monoclinic Hf1 N5 Ti4 in C2/m, monoclinic, C on the N site (CN) (next to 2 Hf and 4 Ti), sublattice concentration 1/15; r²SCAN (remark: doubtful: it includes the strain energy of another functional's geometry); substitution energy E_sub: 1.66 eV
galena (PbS), (001) surface plane, t_film = 18.0 Å; PBE; mean nearest-neighbour (NN) spacing: 2.777 Å; slab thickness between the outermost nuclei: 14.98 Å; minimum interatomic distance: 2.750 Å
costibite (CoSbS), (100) surface plane, t_film = 9.0 Å; PBE; workfunction: 4.81 eV
Sc3In2N5 in C2/m, Ca substituting for Sc (site 1 of 2), 1 in 9; PBEsol; calculated maximum gap around the Fermi energy: 1.501 eV; calculated HOMO-LUMO gap: 0.000 eV
(010) orthorhombic C1 N4 Ti5 surface in Immm, orthorhombic, t_film = 8.5 Å; PBE; workfunction: 3.10 eV
trigonal Ba1 Li2 Mg1 O8 P2 in P3̄, trigonal, Ge on the P site (GeP), sublattice concentration 1/6; PBEsol; calculated maximum gap around the Fermi energy: 5.268 eV; calculated HOMO-LUMO gap: 0.000 eV
monoclinic Bi2 S3 Sb2 Se3 in Cm, monoclinic, neutral Se-site vacancy (VSe) (site 2 of 3), 30-atom supercell; r2SCAN+rVV10; calculated maximum gap around the Fermi energy: 0.628 eV; calculated HOMO-LUMO gap: 0.628 eV
orthorhombic Nb1 O4 Ru1 in F222, orthorhombic; r²SCAN (remark: doubtful); N(E) within ~0.4 eV of EF: 0.308 states/eV per atom; spin polarization near the Fermi level: -61.64 %
tetragonal Ge3 Pt1 Sr1 in I4mm, tetragonal; PBEsol; a-axis lattice constant: 4.482 Å; lattice parameter c: 10.10 Å; vs expt.: a = 4.486, c = 10.136 Å (BaNiSn3 type, powder, X-ray Rietveld refinement)
(101) tetragonal Pt1 Rh1 surface in P4/mmm, tetragonal, t_film = 20.3 Å; LDA (remark: doubtful: it includes the strain energy of another functional's geometry); surface energy γ: 2.34 J/m^2
trigonal Pt2 S2 Se1 Te1 in P3m1, trigonal, ultrathin sheet, 1 ML; PBE+D3(BJ); cleaving energy: 0.77 J/m^2
tetragonal Li2 Mg1 in I4/mmm, tetragonal; PBE; N(E) within ~0.4 eV of EF: 0.480 states/eV per atom; direction-averaged Drude plasma frequency: 6.919 eV; bare in-plane plasma frequency ωp,ab: 7.070 eV; Drude ħω_p (c-axis component): 6.608 eV; orientation-averaged ρλ product: 9.223 10⁻¹⁶ Ω m²; ρλ figure of merit for basal-plane transport: 8.854 10⁻¹⁶ Ω m²
BiSb3Se2Te4 in Cm, sheet, 1 layer; PBE+D3(BJ); mean nearest-neighbour (NN) spacing: 2.981 Å; distance between the outermost atomic planes: 7.152 Å; a-axis lattice constant: 4.189 Å; b: 7.266 Å
Sr2HfTiO6 in I4/m, (100) surface, 11.2 Å film; LDA+U; CBM depth below vacuum: 3.01 eV
Ta2GaAl in Pmmm; r²SCAN (remark: doubtful: it includes the strain energy of another functional's geometry); heat of formation: -0.22 eV atom⁻¹
(112̄0) rhombohedral perovskite CsGeBr₃ surface, t_film = 16.0 Å; PBE; CBM depth below vacuum: 3.53 eV
(112̄0) rhombohedral Al3 As1 Ga1 Sb3 surface in R3m, rhombohedral, t_film = 4.3 Å; LDA; CBM depth below vacuum: 3.72 eV
C1 Hf1 W1, (112̄0)-oriented film, thickness ~8 Å, Ta replacing the outermost Hf atoms; vdW-DF-cx; calculated VBM–CBM gap: 0.00 eV
ZrSe2 in P21/c, Nb substituting for Zr, 6.25% Nb; r2SCANh; calculated maximum gap around the Fermi energy: 1.065 eV; calculated HOMO-LUMO gap: 1.065 eV; total magnetization of the cell: 1 μB; largest atomic spin magnetic moment: 0.902 μB; vs expt.: undoped ZrSe2 (C6 (CdI2 type), P-3m1): optical gap 1.2 eV (298 K)
hexagonal N2 Nb1 Ta1 in P6̄m2, hexagonal, neutral N-site vacancy (VN) (next to 6 Ta), 32-atom supercell, elemental reference states; PBE; E_form: 4.62 eV
(110) CsCl-type MgPd surface in Pm3̄m, cubic, t_film = 4.5 Å; LDA (VWN); calculated VBM–CBM gap: 0.00 eV
tetragonal N1 Ti1 in I4/mmm, tetragonal; optB88-vdW; calculated VBM–CBM gap: 0.00 eV; vs expt.: N1 Ti1 (rock-salt (B1), Fm-3m): band gap 0 eV (a metal, no gap)
cubic Ge1 Mo1 in P2₁3, cubic; PBE; a-axis lattice constant: 4.995 Å; density: 8.987 g/cm^3; mean nearest-neighbour (NN) spacing: 2.505 Å; minimum interatomic distance: 2.505 Å
(010) orthorhombic Mo1 W1 surface in Cmmm, orthorhombic, t_film = 9.0 Å; PBE; workfunction: 4.75 eV